Calculated properties

La6IrPd3 (P21/c) by DFT-r2SCAN => Bader volume averaged over La sites 27.4 Å3, Bader volume averaged over Ir sites 34.1 Å3, Bader volume averaged over Pd sites 35.0 Å3
Cs4AmO5 (I4, no. 79) by DFT-r2SCAN => Bader volume averaged over Cs sites 34.4 Å3, Bader volume averaged over Am sites 16.2 Å3, Bader volume averaged over O sites 16.9 Å3
Fe3Ni (Fm-3m, no. 225) by DFT-r2SCAN => Bader volume averaged over Fe sites 11.4 Å3, Bader volume averaged over Ni sites 12.3 Å3
Pd2AuIn2 (Cmc21, no. 36) by DFT-r2SCAN => Bader volume averaged over Pd sites 18.2 Å3, Bader volume averaged over Au sites 20.7 Å3, Bader volume averaged over In sites 16.6 Å3
Ba2CuAu3Ge4 (P-4m2) by DFT-r2SCAN => Bader volume averaged over Ba sites 24.9 Å3, Bader volume averaged over Cu sites 16.7 Å3, Bader volume averaged over Au sites 25.2 Å3, Bader volume averaged over Ge sites 19.8 Å3
Rh2Ga3 (I4/mmm) by DFT-r2SCAN => Bader volume averaged over Rh sites 16.9 Å3, Bader volume averaged over Ga sites 12.1 Å3
Ca4TiN4 (P-1, no. 2) by DFT-r2SCAN => Bader volume averaged over Ca sites 13.3 Å3, Bader volume averaged over Ti sites 9.0 Å3, Bader volume averaged over N sites 19.7 Å3
HfNi12Ga3 (P4/mmm, no. 123) by DFT-r2SCAN => Bader volume averaged over Hf sites 11.7 Å3, Bader volume averaged over Ni sites 11.5 Å3, Bader volume averaged over Ga sites 11.0 Å3
K2Ca2SbP (P4mm, no. 99) by r2SCAN+rVV10 => Bader volume averaged over K sites 26.4 Å3, Bader volume averaged over Ca sites 16.0 Å3, Bader volume averaged over Sb sites 66.2 Å3, Bader volume averaged over P sites 56.2 Å3
CuHg2GaSe4 (I-4) by r2SCAN+rVV10 => Bader volume averaged over Cu sites 15.2 Å3, Bader volume averaged over Hg sites 26.4 Å3, Bader volume averaged over Ga sites 14.9 Å3, Bader volume averaged over Se sites 29.2 Å3
Sr2BiCuO6 (C2/m, no. 12) by DFT-r2SCAN => Bader volume averaged over Sr sites 16.6 Å3, Bader volume averaged over Bi sites 13.0 Å3, Bader volume averaged over Cu sites 10.9 Å3, Bader volume averaged over O sites 14.1 Å3
Y2O2(O2) (C2/m, no. 12) by DFT-r2SCAN => Bader volume averaged over Y sites 12.3 Å3, Bader volume averaged over O sites 13.1 Å3
C7H9N3S (P21/c, no. 14) by r2SCAN+rVV10 => Bader volume averaged over C sites 10.3 Å3, Bader volume averaged over H sites 5.3 Å3, Bader volume averaged over N sites 13.3 Å3, Bader volume averaged over S sites 33.0 Å3
Ru4RhPt (C2/m, no. 12) by DFT-r2SCAN => Bader volume averaged over Ru sites 13.4 Å3, Bader volume averaged over Rh sites 13.8 Å3, Bader volume averaged over Pt sites 15.8 Å3
RhGeS3 (P21/m) by r2SCAN+rVV10 => Bader volume averaged over Rh sites 13.8 Å3, Bader volume averaged over Ge sites 13.4 Å3, Bader volume averaged over S sites 21.5 Å3
Rh2BiSb (P-6m2, no. 187) by DFT-r2SCAN => Bader volume averaged over Rh sites 18.4 Å3, Bader volume averaged over Bi sites 22.4 Å3, Bader volume averaged over Sb sites 21.2 Å3
triclinic bikitaite (LiAlSi2O6·H2O) by DFT-r2SCAN => Bader volume averaged over Li sites 3.1 Å3, Bader volume averaged over Al sites 3.5 Å3, Bader volume averaged over H sites 2.4 Å3, Bader volume averaged over Si sites 2.7 Å3, Bader volume averaged over O sites 18.5 Å3
La3Co4Ga2 (C2/m) by DFT-r2SCAN => Bader volume averaged over La sites 24.0 Å3, Bader volume averaged over Co sites 17.2 Å3, Bader volume averaged over Ga sites 20.1 Å3
PdAl6 (Cmcm, no. 63) by DFT-r2SCAN => Bader volume averaged over Pd sites 30.4 Å3, Bader volume averaged over Al sites 13.7 Å3
Ba2TeS (R3m, no. 160) by r2SCAN+rVV10 => Bader volume averaged over Ba sites 29.5 Å3, Bader volume averaged over Te sites 52.3 Å3, Bader volume averaged over S sites 39.0 Å3
C19H10ClNO4 (Cc) by r2SCAN+rVV10 => Bader volume averaged over C sites 9.4 Å3, Bader volume averaged over H sites 5.8 Å3, Bader volume averaged over O sites 17.1 Å3, Bader volume averaged over N sites 12.5 Å3, Bader volume averaged over Cl sites 26.8 Å3
Ba2GaSbS5 (Cmc21) by r2SCAN+rVV10 => Bader volume averaged over Ba sites 25.6 Å3, Bader volume averaged over Ga sites 12.9 Å3, Bader volume averaged over Sb sites 21.1 Å3, Bader volume averaged over S sites 29.8 Å3
Li5CrCl8 (Cmmm, no. 65) by r2SCAN+U => Bader volume averaged over Li sites 3.6 Å3, Bader volume averaged over Cr sites 9.1 Å3, Bader volume averaged over Cl sites 29.7 Å3
K4LaPu3O12 (C2/m, no. 12) by r2SCAN+U => Bader volume averaged over K sites 18.7 Å3, Bader volume averaged over La sites 18.2 Å3, Bader volume averaged over Pu sites 14.2 Å3, Bader volume averaged over O sites 15.5 Å3
Y2MnGa10 (I4/mmm, no. 139) by DFT-r2SCAN => Bader volume averaged over Y sites 17.3 Å3, Bader volume averaged over Mn sites 13.6 Å3, Bader volume averaged over Ga sites 19.4 Å3
VWCoIr (Pmmm) by DFT-r2SCAN => Bader volume averaged over V sites 9.1 Å3, Bader volume averaged over W sites 14.5 Å3, Bader volume averaged over Co sites 11.5 Å3, Bader volume averaged over Ir sites 18.3 Å3
Ba3BiAs (Cmmm, no. 65) by r2SCAN+rVV10 => Bader volume averaged over Ba sites 33.9 Å3, Bader volume averaged over Bi sites 65.5 Å3, Bader volume averaged over As sites 51.1 Å3
YMn4Ga8 (I4/mmm) by DFT-r2SCAN => Bader volume averaged over Y sites 16.0 Å3, Bader volume averaged over Mn sites 13.2 Å3, Bader volume averaged over Ga sites 17.3 Å3
KCaPSe4 (P21/m) by r2SCAN+rVV10 => Bader volume averaged over K sites 21.9 Å3, Bader volume averaged over Ca sites 14.3 Å3, Bader volume averaged over P sites 14.3 Å3, Bader volume averaged over Se sites 36.0 Å3
Co2S3 (P21/m, no. 11) by DFT-r2SCAN => Bader volume averaged over Co sites 9.1 Å3, Bader volume averaged over S sites 18.9 Å3
Sc3C2F (Immm, no. 71) by DFT-r2SCAN => Bader volume averaged over Sc sites 9.7 Å3, Bader volume averaged over C sites 17.7 Å3, Bader volume averaged over F sites 12.5 Å3
Ca6Bi2P (P21/c, no. 14) by r2SCAN+rVV10 => Bader volume averaged over Ca sites 19.0 Å3, Bader volume averaged over Bi sites 63.2 Å3, Bader volume averaged over P sites 40.0 Å3